Q: What does MACE-MPA-0 (machine-learned potential) give for monoclinic Sn2ZnO3 (C2/m)?
A: The min. optical phonon freq. at Γ (imag. as negative) is -111.6 cm-1.

Task: estimate the GGA-PBEsol result for rhombohedral Sr2PCl (R-3m) (lattice fixed to that of Ba2PCl) (remark: doubtful).
Answer: hole effective mass m_h* harmonically averaged over directions 0.777 mₑ

Q: What does PET-OMAD-S (machine-learned potential) give for W2CuAl (Pmmm) (remark: without LO-TO splitting)?
A: The top zone-centre optical mode is 346 cm-1.

Q: What does rVV10 give for orthorhombic CuGeO3 (remark: not the ground state)?
A: The E_form is -1.3 eV per atom.

Q: What does PET-OMat-S (machine-learned potential) give for orthorhombic Ir6Cd3AlGa2 (Cmmm)?
A: The bulk modulus B is 182 GPa.

Q: What does r²SCAN give for Cs2ThI4Br2 (C2/m)?
A: The volume is 47 Å³ per atom.

Task: estimate the GGA-PBEsol result for tetragonal Cu4BP (P4/mmm).
Answer: volume 12 Å³ per atom

Q: What does r²SCAN give for tetragonal Y2ZrP3 (I4/mmm)?
A: The bulk modulus B is 105 GPa.